Calculated properties

At the r2SCAN+rVV10 level, one Cd atom on free-standing monolayer 1T-TiS2 with two S vacancies, one in each face and as close as they can be (at the transition state for passing through) (remark: the spin state depends on the k-mesh) shows a Hirshfeld spin moment of Cd of 0.01 μ_B and a total magnetisation of 1.96 μ_B.